Within r2SCAN, monoclinic La3BiO6(100) surface [No. 14] is found to have an IP of 5.09 eV. Within r2SCAN, dolomite-type BaTi(BO3)2(10-14) surface is found to have an IP of 6.17 eV. monoclinic Bi3ScSe6(10-1) surface [No. 11] was studied in r2SCAN+rVV10, where its IP equals 4.69 eV. Within r2SCAN, rhombohedral InGeSe3(0001) surface [No. 148] is found to have an IP of 6.17 eV.